{"formula": "Ir₅Al₆(001) slab", "sg": "Immm", "case": "film 19.0 angstroms in thickness", "xc": "r²SCAN", "remark": "doubtful: the k-mesh, or the interpolation on it, may be too coarse", "work function [eV]": 4.81}